Trichloro(cyclopentadienyl)hafnium adsorbed on a full inhibitor layer of butanethiol (bound by BuSH + OH* → C4H9S* + H2O; 3.3 per nm²), less one molecule per cell, on a-HfO2 with an OH site density of 6.7 sites/nm² (1.19 nm² cell) was studied in HSE06-D3(BJ)//r²SCAN+rVV10 (remark: not checked against measurements; one patch of a glass that a learned potential made), where its molecular ΔE_ads (negative for binding) equals -1.67 eV.

Mo(CO)6 adsorbed on a full inhibitor layer of benzotriazole (bound by benzotriazole → C6H4N3* + ½ H2; 5.0 per nm²) on bare TiN(100) (1.78 nm² cell) was studied in optB88-vdW//r²SCAN+rVV10 (remark: not checked against measurements), where its molecular ΔE_ads (negative for binding) equals -0.50 eV.